With ωB97X-D3(BJ), we obtain for gaseous Ni(tmeda)(C2H5)Cl (tmeda: tetramethylethylenediamine) (remark: a ground state's spin is unsure) a μ<sub>tot</sub> of 7.34 D.
With ωB97M-V without VV10//ωB97X-D3(BJ), we obtain for gaseous Ru(CO)2(tBu-dad) (name: dicarbonyl(1,4-di-tert-butyl-1,4-diazabutadiene)ruthenium) (remark: a ground state's spin is unsure) a μ<sub>tot</sub> of 3.22 D.
Calculations on gaseous RuH(PH2)(CO)4 with ωB97X-D3(BJ) yield a μ<sub>tot</sub> of 2.18 D.
Calculations on gaseous S(NEtMe)2 (name: bis(ethylmethylamido)sulfur) with ωB97M-V without VV10//ωB97X-D3(BJ) yield a μ<sub>tot</sub> of 2.16 D.
With ωB97X-D3(BJ), we obtain for gaseous Ru(OC6H5)(acac)(CO)2 (acac: acetylacetonate) a μ<sub>tot</sub> of 3.91 D.
Calculations on gaseous BI(CH3)2 with ωB97X-D3(BJ) yield a μ<sub>tot</sub> of 2.05 D.
Calculations on gaseous TaFI4 with ωB97X-D3(BJ) yield a μ<sub>tot</sub> of 0.38 D.
Calculations on gaseous ScH(Me-amd)2 (Me-amd: N,N'-dimethylacetamidinate) with ωB97X-D3(BJ) yield a μ<sub>tot</sub> of 3.24 D.